1. hexagonal MoSi₂(101̄1), Si-terminated, with one Si at 4.5 Å depth replaced by Pd: BEEF-vdW on rescaled rev-vdW-DF2 geometries (remark: the same calculation in rev-vdW-DF2 missed its lab check on pure metals) ΔE_sub (Pd from Pd(s), Si to Si(s)) 1.53 eV